{"formula": "orthorhombic LaY4", "sg": "Cmmm, no. 65", "xc": "DFT-PBEsol", "remark": "without LO-TO splitting", "highest Γ-point phonon frequency [cm^-1]": 166}
{"formula": "orthorhombic RhNiCuAl", "sg": "Pmmm, no. 47", "xc": "DFT (LDA)", "density of states within about 0.2 eV of the Fermi energy [states/eV per atom]": 0.395, "average electron speed at the Fermi level [10⁵ m/s]": 3.637}
{"formula": "PdNi6", "sg": "R-3m", "xc": "DFT-PBEsol", "total magnetic moment per atom [μB per atom]": 0.57}
{"formula": "trigonal CsCaSbCl6", "sg": "P312, no. 149", "case": "+0.5% (0001) biaxial strain", "xc": "DFT (LDA)", "remark": "doubtful: it relaxed to a cell whose proportions differ from the given one's by over 8%", "E_strain [meV per atom]": 0.204, "avg. in-plane stress (+ = tension) [GPa]": 0.201}
{"formula": "monoclinic Cu3PtZn", "sg": "C2/c, no. 15", "xc": "DFT (r2SCAN)", "density of states within about 0.2 eV of the Fermi energy [states/eV per atom]": 0.297}
{"formula": "trigonal In3N2Sb", "sg": "P31m, no. 157", "xc": "PET-OMAD-S (machine-learned potential)", "remark": "without LO-TO splitting", "highest Γ-point phonon frequency [cm^-1]": 518}
{"formula": "BaLaFeTaO6", "sg": "Cm", "xc": "BLYP", "total magnetic moment per atom [μB per atom]": 0.40}
{"formula": "rhombohedral BaCuF6", "sg": "R-3m, no. 166", "xc": "DFT (r2SCAN)", "remark": "doubtful: it includes the strain energy of another functional's geometry", "formation energy from the elements [eV/atom]": -2.45}
{"formula": "orthorhombic MnFe8Ni3", "sg": "Pmmm, no. 47", "case": "at p = 2.5 GPa", "xc": "DFT (r2SCAN)", "maximum first-shell bond length around nickel [Å]": 2.482, "relative volume variation [%]": -1.388}
{"formula": "W3GaC2", "sg": "P63/mmc", "case": "on the lattice of Ta3GaC2", "xc": "DFT (r2SCAN)", "mean nearest-neighbour (NN) spacing [Å]": 2.271, "W-site bond distance averaged over the first neighbor shell [Å]": 2.174}
{"formula": "Ca5Ga2P4", "sg": "Cmce", "case": "at 8 GPa", "xc": "DFT (r2SCAN)", "a [Å]": 5.428, "lattice constant b [Å]": 11.91, "c-axis lattice parameter [Å]": 15.72, "crystallographic density D_x [g cm⁻³]": 3.032, "mean nearest-neighbour (NN) spacing [Å]": 2.520, "shortest P–X distance (X in the first shell) [Å]": 2.376}
{"formula": "trigonal Nb3TiC2Ge2", "sg": "P3m1, no. 156", "xc": "r²SCAN+SOC", "formation energy from the elements [eV/atom]": -0.69}
{"formula": "orthorhombic CrAs2 (chromium diarsenide)", "sg": "Pnnm, no. 58", "case": "90° spiral magnetic order", "xc": "DFT-PBEsol", "mean nearest-neighbour (NN) spacing [Å]": 2.444}
{"formula": "rhombohedral FeMn2TiO6", "sg": "R3, no. 146", "xc": "DFT (r2SCAN)", "total magnetic moment per atom [μB per atom]": 0.60}
{"formula": "monoclinic ScGa3Al3N7", "sg": "Cm, no. 8", "xc": "DFT (r2SCAN)", "shortest Sc–X distance (X in the first shell) [Å]": 2.046, "maximum first-shell bond length around scandium [Å]": 2.105}
{"formula": "rhombohedral CoSnO3 (cobalt metastannate)", "sg": "R-3, no. 148", "case": "under uniaxial strain of -2% in the [0001] direction", "xc": "hybrid DFT (HSE06)", "a [Å]": 5.317, "c-axis lattice parameter [Å]": 13.81, "crystallographic density D_x [g cm⁻³]": 6.650, "mean nearest-neighbour (NN) spacing [Å]": 2.033, "shortest Co–X distance (X in the first shell) [Å]": 2.054, "maximum first-shell bond length around cobalt [Å]": 2.230}